Calculated properties

Q: What does MACE-MPA-0 (machine-learned potential) give for Y3AsP2O12 [C222] (remark: doubtful: the cell and its end members may not have kept one structure)?
A: The energy of mixing from YPO4 and YAsO4 in the P6222 structure is 1.798 meV/atom.